Computed values

Formula, System, Theory, Hirshfeld charge at the Mo center of the product [e], Hirshfeld charge at the N center of the product [e]
gas-phase addition MoO2(C5H7O2)2 + NH3 → Mo(NH2O)(C5H7O2)2(OH), acac: acetylacetonate, ωB97X-D3(BJ), 0.70, -0.10